DFT results

compound	space group	case	method	remark	result
4H-silicon carbide	P63mc, No. 186	potassium at the carbon position (KC), 4H, C(h) site, charge state +1, 2 unpaired electrons, free-carrier scattering neglected, defect concentration 1×10²⁰ cm⁻³, directionally averaged	r2SCAN + T-matrix and Boltzmann transport	this method missed its lab check on dopants that give free carriers; the defect's scattering is probably a little low; leaves out scattering by the defect's spin or reorientation	LTC at 300 K with a 20 nm boundary MFP 23.7 W/m-K; LTC at 300 K with a 100 nm boundary MFP 49.0 W/m-K; LTC at 300 K with a 1000 nm boundary MFP 82.8 W/m-K
indium gallium zinc oxide	R3m, No. 160	rhenium at the indium position (ReIn), ordered structure, charge state +1, 3 unpaired electrons, phonon-carrier scattering neglected, defect concentration 1×10²⁰ cm⁻³, directionally averaged	PBEsol (partly with r2SCAN force constants) + T-matrix and Boltzmann transport	the same calculation in r2SCAN missed its lab check on dopants that give free carriers; leaves out scattering by the defect's spin or reorientation; the real, disordered material conducts heat much less well	κ_L (300 K, defect mass perturbation only) 21.0 W/m-K